First-principles data

We ran r2SCAN meta-GGA on HfTa3C2As2 [P3m1] and found that its C11 is 363 GPa, its C12 is 118 GPa, its C13 is 157 GPa, its C33 is 397 GPa, its C44 is 182 GPa and its C14 is -3.2 GPa.
When InCuNiGd2 [Amm2] is calculated with r2SCAN meta-GGA, the maximum integrated spin magnetization within an atomic sphere is 7.14 Bohr magnetons.